First-principles data

crystal & space group & case & theory & remark & result \\
\hline
alpha-arsenic telluride & - & substitutional Mo on the As site (Mo_As) (6-fold site), 8.33% Mo & DFT-LDA & - & total magnetic moment per cell 2.957 μ_B; highest spin moment of any atom 2.460 μ_B \\
strontium tin oxide Sr₃Sn₂O₇ & Cmcm & substitutional Mn on the Sn site (Mn_Sn), 1 in 8 & GGA-PBEsol & - & total magnetic moment per cell 3 μ_B; highest spin moment of any atom 2.515 μ_B \\
magnesium molybdenum oxide Mg₃MoO₆ & R3 & neutral Mg on the Mo site (Mg_Mo), 70-atom cell & OFR2 & - & total magnetic moment per cell 4 μ_B; highest spin moment of any atom 0.442 μ_B \\
MgO (magnesium oxide) & - & substitutional Re on the Mg site (Re_Mg), 1 in 27 & GGA-PBEsol & - & total magnetic moment per cell 1 μ_B; highest spin moment of any atom 0.585 μ_B \\
YVO₄ (yttrium orthovanadate) & I4₁/amd & substitutional Pb on the vanadium site (Pb_V), 1 in 6 & r²SCAN & doubtful & total magnetic moment per cell 1 μ_B; highest spin moment of any atom 0.155 μ_B \\
niobium vanadium oxide NbVO₅ & Pnma & substitutional Mn on the vanadium site (Mn_V), 1 in 4 & PBEsol+SOC & - & total magnetic moment per cell 2.001 μ_B; highest spin moment of any atom 1.404 μ_B; maximum magnitude of the site-projected orbital moment 0.044 μ_B \\
ZnN6 & P1 & neutral Ag interstitial, 28-atom cell & GGA-PBEsol & doubtful: it relaxed to a cell whose proportions differ from the given one's by over 8% & total magnetic moment per cell 1 μ_B; highest spin moment of any atom 0.098 μ_B \\
AgNCO & P21/m & P substituting for O, 1 in 8 & DFT-LDA & - & total magnetic moment per cell 0.994 μ_B; highest spin moment of any atom 0.380 μ_B \\
Na2AuCoO4 & Amm2 & neutral O interstitial, 32-atom cell & r²SCAN & not the ground state; doubtful & total magnetic moment per cell 8 μ_B; highest spin moment of any atom 1.625 μ_B \\
antifluorite Mg2Ge & Fm-3m & Ni substituting for Mg, 1 in 32 & GGA-PBEsol & doubtful: the moment doesn't fit the electron count, so bands are partly filled on this k-mesh & total magnetic moment per cell 0.889 μ_B; highest spin moment of any atom 0.448 μ_B \\
Al₅AsSb₄ & I4̄ & neutral interstitial H atom (Hᵢ), 40-atom cell & r2SCAN+D4 & - & total magnetic moment per cell 1 μ_B; highest spin moment of any atom 0.213 μ_B \\
Cd₇Se₆Te & I4̄m2 & substitutional As on the Se site (As_Se) (site 2 of 3), 1 in 12 & r2SCAN+D3(BJ) & doubtful & total magnetic moment per cell 0.402 μ_B; highest spin moment of any atom 0.164 μ_B \\
SiP₂O₇ (silicon pyrophosphate) & P2₁/c & substitutional Bi on the Si site (Bi_Si), 1 in 4 & MVS & - & total magnetic moment per cell 1 μ_B; highest spin moment of any atom 0.328 μ_B \\
scandium aluminum nitride Sc₄AlN₅ & I4/m & neutral N vacancy (V_N) (next to 1 Al and 5 Sc), 30-atom cell & r²SCAN & doubtful & total magnetic moment per cell 0.239 μ_B; highest spin moment of any atom 0.016 μ_B \\
SnSi2Ge3 & P63mc & neutral Ge vacancy (next to 4 Si), 36-atom cell & r²SCAN & doubtful & total magnetic moment per cell 0.250 μ_B; highest spin moment of any atom 0.070 μ_B \\
lanthanum scandium aluminum oxide La₂ScAlO₆ & P2₁/c & substitutional Pb on the Al site (Pb_Al), 1 in 4 & GGA-PBEsol & doubtful & total magnetic moment per cell 0.105 μ_B; highest spin moment of any atom 0.021 μ_B \\